Calculated properties

At the r²SCAN level, Au2CdSe4Sn (C2/c, No. 15) shows a net moment of 0.00 μB per atom.

At the r²SCAN+rVV10 level, CdHg2S3SeZn (P1, No. 1) shows a net moment of 0.00 μB per atom.

At the GGA-PBEsol level, TiMoSi4 (P4/mmm) shows a net moment of 0.00 μB per atom.

According to r²SCAN, AsCsIn2Sb (I4mm, No. 107) has a net moment of 0.00 μB per atom.

At the r²SCAN+rVV10 level, BeMgSb4 (F222, No. 22) shows a net moment of 0.00 μB per atom.

According to r²SCAN, Sb2SrTe10 (C2221, No. 20) has a net moment of 0.00 μB per atom.

According to r²SCAN, LiZn3 (P-3m1, No. 164) has a net moment of 0.00 μB per atom.

At the r²SCAN level, H6HoMgRu (F-43m, No. 216) (remark: 4f moments left out) shows a net moment of 0.00 μB per atom.

According to r²SCAN, SrPtGe (P213) has a net moment of 0.00 μB per atom.

According to r²SCAN, AuGa9HfPt8Ta8 (P31m, No. 157) has a net moment of 0.00 μB per atom.

According to HSE, Ga2H6Sr (Pa-3, No. 205) has a net moment of 0.00 μB per atom.

According to r²SCAN, γ′-Fe3NPd has a net moment of 1.76 μB per atom.

According to r²SCAN, NiAs-type magnesium telluride (P63/mmc, No. 194) has a net moment of 0.00 μB per atom.

At the HSE level, BaNaNbO6Ti (Cm, No. 8) shows a net moment of 0.00 μB per atom.

According to r²SCAN+rVV10, Au2Pd7Sc3 (P4/mmm, No. 123) has a net moment of 0.00 μB per atom.

According to r²SCAN+rVV10, Ba4In2Se5Te2 (P4/mbm, No. 127) has a net moment of 0.00 μB per atom.